r2SCAN run on Mg₄SnSiO₈ in #216 (remark: doubtful: it includes the strain energy of another functional's geometry) finished: enthalpy of mixing ΔH_mix from the Fd-3m end members Mg₂SiO₄ and Mg₂SnO₄ = 32.55 meV atom⁻¹